According to r²SCAN+rVV10//rev-vdW-DF2, the reaction 2 MoOCl3(g) + 2/3 B2H6(g) → Mo(s) + MoO2Cl2(g) + 4/3 BCl3(g) + 2 H2(g) (remark: this method missed its lab check, putting depositions too far uphill) has an electronic reaction energy of -1.15 eV, a reaction free energy with each gas at 1 bar (200 °C) of -1.93 eV, a reaction free energy with each gas at 1 bar (300 °C) of -2.05 eV and a reaction free energy with each gas at 1 bar (400 °C) of -2.16 eV. At the optB88-vdW//rev-vdW-DF2 level, the reaction Ru(PhEt)(chd)(g) + 10 H2(g) → Ru(s) + C6H6(g) + 8 CH4(g) (PhEt: ethylbenzene, chd: 1,3-cyclohexadiene) (remark: this method missed its lab check, putting depositions too far uphill) shows an electronic reaction energy of -8.53 eV, a reaction free energy with each gas at 1 bar (200 °C) of -6.66 eV, a reaction free energy with each gas at 1 bar (300 °C) of -6.56 eV and a reaction free energy with each gas at 1 bar (400 °C) of -6.42 eV.